Calculated properties

We ran HISS on MgLa2Y (100) [I-4m2, #119] (slab thickness = 12.3 Å) and found that its theoretical band gap is 0.00 eV.